DFT results

α-cristobalite SiO2(101) surface with 4.9 single silanol groups per nm², band of the Ti-O stretch of O bonded to Hf and Ti (one mode per cell) at the reacting site after the step Hf-O-H* + Ti(OMe)4 → Hf-O-Ti(OMe)3* + MeOH (earlier: HfCl4 binds at O-H and loses Cl as HCl, then H2O replaces the grafted group's Cl with OH, releasing HCl (three times)), lateral cell size 1.6 nm² by rev-vdW-DF2 (remark: the product may have lower forms) => average length of the bonds undergoing the stretching vibration 1.796 Å